DFT results

## one Ga atom inserted into an a-C:H network containing 36% hydrogen, charge 0, mean over cells' lowest sites
r²SCAN results
remark: this method missed its lab check; the glass is a bond-switching model; charge or spin leaves the guest in some cells
separation of the gallium atom from its closest neighbor: 1.73 Å

## interstitial Ga in amorphous SiO2, charge +1, mean over cells' lowest sites
r²SCAN results
remark: this method missed its lab check; a learned potential made the glass
separation of the gallium atom from its closest neighbor: 2.44 Å

## interstitial Ga atom in sp²-bonded a-BN, charge +3, mean over cells' lowest sites
r²SCAN results
remark: this method missed its lab check; the glass is a bond-switching model; charge or spin leaves the guest in some cells; an electronic state is unsure
separation of the gallium atom from its closest neighbor: 1.93 Å